Calculated properties

- Li5Co3O8 (C2/m): r²SCAN+U theoretical E_gap 1.08 eV
- Ba3CrO5 (I4/mcm): r²SCAN theoretical E_gap 1.44 eV
- K4Cr5O10 (R-3m): r²SCAN theoretical E_gap 0.00 eV
- Ag2PdBr6 (C2/m): HSEsol theoretical E_gap 0.53 eV
- Bi2PtO2Br4 (Pnnm): HSE theoretical E_gap 2.22 eV
- Ti2Bi (I4/mmm): HSE theoretical E_gap 0.00 eV
- Fr2BeOs(CN)6 (Fm-3m): HSE theoretical E_gap 5.15 eV
- LiBiO2 (Ibam): r²SCAN theoretical E_gap 2.75 eV
- MnMo2O4 (Fd-3m): r²SCAN+U+rVV10 theoretical E_gap 2.47 eV
- RuRe3O12 (P321): r²SCAN theoretical E_gap 0.65 eV
- HfNbCr4 (F-43m): r²SCAN theoretical E_gap 0.00 eV
- Mg4H(BH4)7 (Cm): an optimally tuned hybrid theoretical E_gap 10.14 eV
- PrAuSb2 (P4/nmm): r²SCAN+rVV10 (remark: 4f levels left out) theoretical E_gap 0.00 eV
- LiMg4GaO6 (Fmmm): HSE theoretical E_gap 6.16 eV
- RbHgF3 (P4/mmm): HSE theoretical E_gap 3.62 eV
- KLi2P (Fm-3m): HSE theoretical E_gap 2.80 eV
- silver tungsten sulfide (I-42m): HSEsol theoretical E_gap 2.13 eV
- Pt2InSbS2 (P21): HSE theoretical E_gap 0.11 eV
- BaMnNiAs2 (P4/nmm): GGA-PBE theoretical E_gap 0.00 eV
- ilmenite magnesium metastannate: r²SCAN+rVV10 theoretical E_gap 3.54 eV; vs lab value: MgSnO3 (phase not stated): optical gap = 3.38 eV (film, direct allowed, spray-deposited from 1:1 Mg:Sn solution, annealed at 500 C, Tauc plot)
- TiGeSe3 (Pnma): HSE theoretical E_gap 0.60 eV
- CeFeSi2 (Cmcm): GGA-PBE theoretical E_gap 0.00 eV
- Nb(BO3)(TeO3) (Pc): HSE theoretical E_gap 4.49 eV
- LiAlC (F-43m): HSE theoretical E_gap 1.54 eV